{"formula": "amorphous gallium zinc oxide with an atomic Ga:Zn ratio of 1:2", "case": "O atom (bonded to 2 Ga and 1 Zn; 3.57 Å from the defect) at interstitial H (charge -1; as H on metal; nearest metals Zn at 1.6 Å, Ga at 2.9 Å, Zn at 3.0 Å, Zn at 3.2 Å and Ga at 3.4 Å)", "xc": "r2SCAN meta-GGA", "remark": "such values missed their lab check; a learned potential made the glass; usually not the lowest form at this charge", "¹⁷O quadrupole coupling C_Q (eQV_zz/h) [MHz]": 5.86, "quadrupole asymmetry parameter η": 0.54}